Calculated properties

## Nb₅Si₂Sb (space group #140)
DFT-r2SCAN results
interband ε_2 averaged over 800–2500 nm: 39

## YPt₂In (space group #11)
DFT-r2SCAN results
energy width ΔE of the hyperbolic window: 0.00 eV
interband ε_2 averaged over 800–2500 nm: 39

## Y5RuPd2 (space group Pbam)
DFT-r2SCAN results
bare plasma frequency ω_pl: 1.99 eV
root-mean-square Fermi velocity: 2.52 ×10⁵ m/s
interconnect figure of merit ρλ: 35.1 ×10⁻¹⁶ Ω m²
minimum unscreened plasma frequency: 1.56 eV
maximum plasma frequency: 2.47 eV
electrical resistivity times electron mean free path (ρ·λ) for transport along the best axis: 24.2 ×10⁻¹⁶ Ω m²

## Ba₃Hf₂VO₉ (space group #12)
r²SCAN+U results
average electron effective mass: 2.50 m_0

## ZrCoNiIn (space group F-43m)
DFT-r2SCAN results
wavelength of the reflectance dip: 500 nm
reflectivity at the bottom of the spectral dip: 37 %

## Y₆BiO₁₂ (space group #148)
DFT-r2SCAN results
elastic stiffness C11: 249 GPa
elastic stiffness C12: 118 GPa
elastic stiffness C13: 95.8 GPa
elastic stiffness C33: 258 GPa
elastic stiffness C44: 75.3 GPa
elastic stiffness C14: -2.9 GPa

## MgTiF₅ (space group #15)
r²SCAN+U results
zz component of the Mg electric-field-gradient tensor in its principal axis system: -1.44 ×10²¹ V/m²
(V_xx − V_yy)/V_zz at the Mg site: 0.75
magnitude of the Mg quadrupole coupling constant: 6.95 MHz
maximum magnesium nuclear quadrupole resonance (NQR) frequency: 1.92 MHz
zz component of the Ti electric-field-gradient tensor in its principal axis system: -4.66 ×10²¹ V/m²
(V_xx − V_yy)/V_zz at the Ti site: 0.82

## Y₂SiO₄S (space group #57)
DFT-r2SCAN results
hole effective mass along the b axis: 0.31 m_0
effective hole mass along the crystallographic c axis: 6.5 m_0